crystal, space group, system, functional, single-atom spring constant k_max along the stiffest direction with all other atoms clamped [eV/Å²], "on-site IFC (intermediate axis, other atoms fixed) [eV/Å²]", on-site force constant along the softest direction (all other atoms fixed) [eV/Å²]
3C-SiC, F-43m, "B on Si's site next to O on C's site, 3C polytype, charge +1, C3v symmetry, atom: the defect's O, with 3 Si as neighbours", r2SCAN meta-GGA, 14.2, 14.1, 10.1
AlN, -, "C_N–Ge_Al complex, charge 0, Cs symmetry, atom: the defect's C, with 1 Ge and 3 Al as neighbours", r2SCAN meta-GGA, 29.7, 24.4, 22.5